Calculated properties

compound & space group & system & method & remark & result \\
\hline
ordered GeS$_{0.25}$Te$_{0.5}$Se$_{0.25}$ & No. 6 & - & DFT (LDA) & doubtful: the gap is so narrow that the bands may be inverted & directionally averaged hole effective mass (harmonic mean) 0.384 m_0 \\
Sn2GeS2Se4 & Cm & sheet, 1 layer & PBE+D3(BJ) & - & directionally averaged hole effective mass (harmonic mean) 0.378 m_0 \\
InN$_{5}$Sc$_{3}$Y & Cm & - & vdW-DF-C09 & - & directionally averaged hole effective mass (harmonic mean) 0.608 m_0 \\
Al$_{3}$GaIn$_{2}$N$_{12}$Sc$_{4}$Y$_{2}$ & C2 & - & DFT (PBE) & - & directionally averaged hole effective mass (harmonic mean) 0.475 m_0; alloy formation enthalpy from the C2 parent compounds YInSc$_{2}$Al$_{2}$N$_{6}$ and YInSc$_{2}$Ga$_{2}$N$_{6}$ -0.923 meV per atom \\
GeO$_{4}$Si & P2$_{1}$ & - & mBJ & doubtful & directionally averaged hole effective mass (harmonic mean) 3.617 m_0 \\
4H-SnS2 & P63mc & sheet, 2 layers & DFT (LDA) & - & directionally averaged hole effective mass (harmonic mean) 0.437 m_0 \\
ScGaAlInO6 & R3 & - & BLYP & - & directionally averaged hole effective mass (harmonic mean) 1.820 m_0 \\
Br$_{6}$MgPbSn & P312 & - & DFT (PBEsol) & - & directionally averaged hole effective mass (harmonic mean) 0.526 m_0; polycrystalline shear modulus in the Voigt-Reuss-Hill approximation 11.01 GPa; Young's modulus E in the Hill approximation 29.68 GPa; highest Gamma-point phonon wavenumber of the calculated cell 201.5 cm-1; alloy formation enthalpy from the P-31m parent compounds MgSn$_{2}$Br$_{6}$ and MgPb$_{2}$Br$_{6}$ 0.027 meV per atom; Hill-averaged Poisson ratio 0.348 \\
Cu4Br3Cl & P-43m & - & DFT (r2SCAN) & - & directionally averaged hole effective mass (harmonic mean) 0.721 m_0; polycrystalline shear modulus in the Voigt-Reuss-Hill approximation 11.04 GPa; Young's modulus E in the Hill approximation 30.91 GPa; highest Gamma-point phonon wavenumber of the calculated cell 216.8 cm-1; alloy formation enthalpy from the F-43m parent compounds CuCl and CuBr 2.805 meV per atom; Hill-averaged Poisson ratio 0.399 \\
O$_{14}$S$_{2}$Si$_{4}$Sn$_{3}$Zr & Pm & - & SCAN & - & directionally averaged hole effective mass (harmonic mean) 1.259 m_0 \\
MgO$_{4}$Zn$_{3}$ & Cm & - & DFT (r2SCAN) & - & directionally averaged hole effective mass (harmonic mean) 0.812 m_0 \\
SnGe2Si9 & Cm & - & rev-vdW-DF2 & - & directionally averaged hole effective mass (harmonic mean) 0.193 m_0 \\
Al$_{2}$InO$_{6}$Y & R3 & - & DFT (PBEsol) & doubtful & directionally averaged hole effective mass (harmonic mean) 1.557 m_0 \\
ZrSiC2 & P63mc & - & GLLB-SC & - & directionally averaged hole effective mass (harmonic mean) 0.910 m_0 \\
Ga3P3H2 & R3m & - & DFT (LDA) & - & directionally averaged hole effective mass (harmonic mean) 0.298 m_0 \\
SSe$_{2}$ & C2 & - & rev-vdW-DF2 & doubtful & directionally averaged hole effective mass (harmonic mean) 0.391 m_0 \\